First-principles data

With r²SCAN, we obtain for the (111) surface of In₃Pb₂Cl₇ (space group Cmc2₁, #36) (remark: perhaps lowered by a distortion) a γ_surf of 0.13 J m-2.
Calculations on the (100) surface of V₄SnO₁₂ (space group C2, #5) with r²SCAN+rVV10 yield a γ_surf of 0.66 J m-2.
Calculations on the (11-22) surface of Zr3N (space group P6322) with r²SCAN yield a γ_surf of 2.09 J m-2.
Calculations on the (213) surface of Sn₃NiCa (space group I4mm, #107) (spin polarisation off) with r²SCAN yield a γ_surf of 0.68 J m-2.
With r²SCAN, we obtain for the (201̄) surface of Ga₂Zr₄S (space group C2/m, #12) a γ_surf of 1.57 J m-2.
Calculations on the (010) surface of Nd11Au4In9 (space group Cmmm) with r²SCAN yield a γ_surf of 1.09 J m-2.
With r²SCAN, we obtain for the (21̄1̄6) surface of Mo₃AlMgLiO₁₂ (space group R3̄, #148) a γ_surf of 0.47 J m-2.
With r²SCAN, we obtain for the (101̄1) surface of HfScN₂ (space group P6₃/mmc, #194) a γ_surf of 2.09 J m-2.
With r²SCAN, we obtain for the (301) surface of Cu₄Pd₈La (space group I4/mmm, #139) a γ_surf of 1.63 J m-2.
With r²SCAN, we obtain for the (211) surface of Tc₂MoTi (space group Fm3̄m, #225) a γ_surf of 3.21 J m-2.
With GGA-PBEsol, we obtain for the (110) surface of Ga₄RhNi₃ (space group P4/mmm, #123) (spin polarisation off) a γ_surf of 1.29 J m-2.
With r²SCAN+rVV10, we obtain for the (011̄1) surface of ordered Mg₀.₂Zn₀.₈Te (space group P3m1, #156) a γ_surf of 0.46 J m-2.